Computed values

[HSE06] triclinic K2Li8TaNbO10 in P1 (remark: doubtful: it includes the strain energy of another functional's geometry): energy of mixing from KLi4NbO5 and KLi4TaO5 in the P-1 structure = -0.134 meV/atom